Mg in place of one Ir atom in the top plane of the Ir(100) surface / r2SCAN+rVV10 on rescaled rev-vdW-DF2 geometries (remark: the same calculation in rev-vdW-DF2 missed its lab check on pure metals; the real surface reconstructs, unlike this one) / substitution energy (Mg taken from solid Mg, Ir returned to solid Ir) -1.72 eV / segregation energy (from the like site 3.8 Å deep, negative if this site is favored) -1.04 eV